Computed values

BaPd6O12 in C2/m, #12 / r2SCAN / log moment slope with log volume: 0.41 / hydrostatic bulk modulus: 129 GPa
Sr2Mn3Bi2O2 in I4/mmm, #139 / r2SCAN / log moment slope with log volume: 0.31 / hydrostatic bulk modulus: 52.8 GPa
Zr5Ga4 in P63/mcm, #193 / r2SCAN / log moment slope with log volume: 3.98 / hydrostatic bulk modulus: 110 GPa
Ni3Pt4Al in I4/mmm, #139 / r2SCAN / log moment slope with log volume: 1.08 / hydrostatic bulk modulus: 228 GPa
Ba8Pd2Ag in C2/m, #12 / r2SCAN / log moment slope with log volume: 0.88 / hydrostatic bulk modulus: 13.2 GPa
Fe6Zn2Ga in C2/m / r2SCAN / log moment slope with log volume: 0.63 / hydrostatic bulk modulus: 144 GPa
NiRuAs4 in P2/m, #10 / r2SCAN / log moment slope with log volume: 3.78 / hydrostatic bulk modulus: 126 GPa
MnNb4S8 in P63/mmc / r2SCAN / log moment slope with log volume: 0.71 / hydrostatic bulk modulus: 58.9 GPa
Fe8Si in I4/mmm, #139 / r2SCAN / log moment slope with log volume: 0.67 / hydrostatic bulk modulus: 166 GPa
Ba2ZnSb in Amm2, #38 / r2SCAN+rVV10 / log moment slope with log volume: -0.97 / hydrostatic bulk modulus: 28.6 GPa
NiPd6Au in P4/mmm / r2SCAN / log moment slope with log volume: 0.70 / hydrostatic bulk modulus: 179 GPa
BaCrN3 in P21/m / r2SCAN / log moment slope with log volume: 1.68 / hydrostatic bulk modulus: 86.2 GPa
V2MnRh9 in P4/mmm, #123 / r2SCAN / log moment slope with log volume: 0.71 / hydrostatic bulk modulus: 252 GPa
LaY4Mg5 in P4/mmm / r2SCAN / log moment slope with log volume: 1.75 / hydrostatic bulk modulus: 40.9 GPa
PaOICl in R3m, #160 / r2SCAN+rVV10 / log moment slope with log volume: 0.06 / hydrostatic bulk modulus: 30.9 GPa
TaNi3Se4 in P-43m, #215 / r2SCAN / log moment slope with log volume: 0.17 / hydrostatic bulk modulus: 45.2 GPa